crystal & system & functional & remark & ΔE to the non-interacting products (reaction energy) [eV] & ΔE(ads. products), pre-desorption reaction energy [eV] & E_des (product) [eV] \\
\hline
otherwise hydrogen-covered 4H-SiC(11-20) & reaction Br* + H* → HBr(g) (recombinative desorption) at two bonded surface atoms (Si-Br and C-H), slab model with a 1.07 nm² lateral cell & ωB97M-V//r2SCAN+rVV10 & not checked against measurements & 4.12 & 3.72 & 0.40 \\